At the GGA-PBEsol level, Ru4Pt (P63/mmc) shows a D(E) averaged from about 0.4 eV below to about 0.4 eV above EF of 0.926 states/eV per atom, a G_Hill of 163.0 GPa, a VRH-averaged elastic modulus E of 420.1 GPa, a second-order elastic constant C11 of 576.6 GPa, a second-order elastic constant C12 of 221.7 GPa and a second-order elastic constant C13 of 195.7 GPa.
At the vdW-DF2 level, In substituting for Ge (next to 2 Ge, 2 Ta and 7 V) in Ta3V7Ge6 (P-62m) (1 in 12) shows a D(E) averaged from about 0.4 eV below to about 0.4 eV above EF of 0.724 states/eV per atom.
According to HSE, a bismuth-on-molybdenum substitution (site 1 of 2) in SnVMo₂S₈ (P3m1) (1-in-6 replacement) has a D(E) averaged from about 0.4 eV below to about 0.4 eV above EF of 0.130 states/eV per atom, a spin polarisation near the Fermi level of 3.64 % and a maximum spin magnetic moment on a single atom of 1.228 μB.
At the GGA-PBEsol level, a neutral missing germanium atom (next to 3 Mo, 5 Si and 2 W) in Mo₂WGe₃Si₃ (Cm) (supercell size: 27 atoms) shows a D(E) averaged from about 0.4 eV below to about 0.4 eV above EF of 0.384 states/eV per atom.
According to GGA-PBEsol, a neutral calcium interstitial in AlGa₄Zn₃Ca₂ (P4̄m2) (supercell size: 30 atoms) has a D(E) averaged from about 0.4 eV below to about 0.4 eV above EF of 0.257 states/eV per atom.
At the LDA level, a neutral Ca vacancy in SrCaAg2 (Pmma) (32-atom cell) shows a D(E) averaged from about 0.4 eV below to about 0.4 eV above EF of 0.534 states/eV per atom.
At the r²SCAN level, AuMgBa₂ (R3m) shows a D(E) averaged from about 0.4 eV below to about 0.4 eV above EF of 0.946 states/eV per atom.
According to GGA-PBEsol, a silicon-on-bismuth substitution (site 2 of 3) in Bi₄RhLa₂ (P4̄m2) (1-in-16 replacement) has a D(E) averaged from about 0.4 eV below to about 0.4 eV above EF of 0.721 states/eV per atom.
According to GGA-PBEsol, SrCuIn3 (I4mm) has a D(E) averaged from about 0.4 eV below to about 0.4 eV above EF of 0.393 states/eV per atom.
At the HSE level, an indium-on-tungsten substitution in delta-tungsten carbide (1-in-18 replacement) shows a D(E) averaged from about 0.4 eV below to about 0.4 eV above EF of 0.138 states/eV per atom.
At the HSE level, Li substituting for Ga in Cu6ZnGa (P-6m2) (1 in 6) shows a D(E) averaged from about 0.4 eV below to about 0.4 eV above EF of 0.239 states/eV per atom.
At the optB88-vdW level, an indium-on-silicon substitution in ZrCo₂Si₂ (I4/mmm) (1-in-10 replacement) shows a D(E) averaged from about 0.4 eV below to about 0.4 eV above EF of 0.624 states/eV per atom.